Simulation summary

Formula, Symmetry, System, Theory, Remark, Formation energy E_f [eV]
RhCu, P4/nmm, "neutral Cu_Rh center, 32-atom supercell, Rh-rich conditions", mBEEF, doubtful: it includes the strain energy of another functional's geometry, 0.11
Al3PAs2, Pm, "neutral Va_As center (site 3 of 4), 48-site supercell, all Δμ = 0 relative to the elemental phases", DFT (PBEsol), -, 3.90
MnIr2Co, P4/mmm, "neutral Va_Co center, 32-site supercell, all Δμ = 0 relative to the elemental phases", r2SCAN meta-GGA, -, 1.68
In3Ga2P4Sb, P1, "neutral Ga_i center, 40-site supercell, all Δμ = 0 relative to the elemental phases", r2SCAN meta-GGA, doubtful, 2.76
CuZr2Sb3, P-4m2, "neutral Va_Zr center, 24-site supercell, all Δμ = 0 relative to the elemental phases", r2SCAN meta-GGA, -, 3.18
TaMoS3Te, Imm2, "neutral S vacancy (site 2 of 3), 24-atom cell, from the pure elements", r2SCAN+rVV10, -, 3.56
SrI4, P-1, "neutral I_i center, 30-atom supercell, I-rich conditions", r2SCAN+D4, doubtful: it includes the strain energy of another functional's geometry, 0.53
SnSi3C2Ge2, Pm, "neutral Va_Si center (site 6 of 6), 32-site supercell, all Δμ = 0 relative to the elemental phases", HSE06 hybrid DFT, doubtful: it includes the strain energy of another functional's geometry, 2.97
TiNb2Ru4Al, R-3m, "neutral Va_Ru center (next to 3 Al, 4 Nb and 1 Ti), 32-site supercell, all Δμ = 0 relative to the elemental phases", HSE06 hybrid DFT, doubtful: it includes the strain energy of another functional's geometry, 2.03
Y4Pd3Ge, Pmm2, "neutral H interstitial, 32-atom cell, from the pure elements", r2SCAN meta-GGA, -, -0.56
RuCu8Al3, P3m1, "neutral Cu vacancy (site 6 of 8), 36-atom cell, from the pure elements", r2SCAN+SOC, doubtful: it includes the strain energy of another functional's geometry, 0.46
neptunium disilicide, C2/c, "neutral Si_i center, 24-atom supercell, Si-rich conditions", rVV10, doubtful: it includes the strain energy of another functional's geometry, 2.86
IrCuIn4, P4/mmm, "neutral In-on-Cu antisite, 24-atom cell, from the pure elements", DFT (PBEsol), -, 0.55
YRuGa5, P4/mmm, "neutral He_i center, 28-site supercell, all Δμ = 0 relative to the elemental phases", r2SCAN meta-GGA, -, 1.10
LaZrGe, P4/nmm, "neutral Ge vacancy, 24-atom cell, from the pure elements", MACE-MPA-0 (machine-learned potential), -, 3.09
LaInO, P4/nmm, "neutral H_i center, 24-site supercell, all Δμ = 0 relative to the elemental phases", SevenNet-0 (machine-learned potential), -, 0.03
Y3Co2Al9, Immm, "neutral C interstitial, 28-atom cell, from the pure elements", DFT (PBEsol), -, 0.12
Li2CuAs, P-3m1, "neutral Va_Li center (site 2 of 2), 32-site supercell, all Δμ = 0 relative to the elemental phases", PET-MAD-S 1.6 (machine-learned potential), -, 1.11
AuAl7, Fm-3m, "neutral C_i center, 64-atom supercell, Au-rich conditions", r2SCAN meta-GGA, doubtful, 0.96
MgLaNi2Ga2, P-3m1, "neutral Ga vacancy, 24-atom cell, from the pure elements", HSE06 hybrid DFT, doubtful: it includes the strain energy of another functional's geometry, 2.22
Sn3Ge3Si, P1, "neutral Va_Si center (site 1 of 2), 42-site supercell, all Δμ = 0 relative to the elemental phases", DFT (PBEsol), -, 1.19
PtAu, P63/mmc, "neutral Va_Pt center, 48-atom supercell, Pt-rich conditions", HSE06 hybrid DFT, doubtful: it includes the strain energy of another functional's geometry, 1.38
InGaPAs, Pm, "neutral Va_Ga center (site 3 of 3), 24-site supercell, all Δμ = 0 relative to the elemental phases", DFT (PBEsol), doubtful, 3.63
MoPd9Ag2, P4/mmm, "neutral O_i center, 24-site supercell, all Δμ = 0 relative to the elemental phases", SCAN, doubtful: it includes the strain energy of another functional's geometry, -0.17